Computed values

[r²SCAN+rVV10] glassy TeO₂, reaction Te-O + NH3 → Te-NH2 + H-O of one molecule with one Te-O bond, at one 1.84 Å bond picked for a low transition state, with the attacked Te bonded to 4 O, and the leaving O to 1 Te, in the product (remark: a learned potential made the glass; the attacked bond doesn't fully break): Bader charge of the attacked Te = 2.33 e, Bader charge of the leaving O = -1.20 e, Bader charge of the molecule's N = -1.36 e, Bader charge of the transferred H = 0.60 e